DFT results

amorphous HfO2 bearing 6.7 fluorine atoms per square nanometer, surface Hf atom (bonded to 5 O and F, and to C of the adsorbate; 3.4 Å below the adsorbate-free surface's top heavy atom) beside intact adsorbed Ru(EtCp)2, θ = 0.84 nm⁻²; r²SCAN+rVV10 (remark: one small patch, and a learned potential made the glass; the surface is metastable, as it has a lower form); Hf-O bond length (min) 1.95 angstrom; longest Hf–O bond 2.51 angstrom; d_Hf-F 2.09 angstrom; Hf(surface)-C(adsorbate) bond distance 2.87 angstrom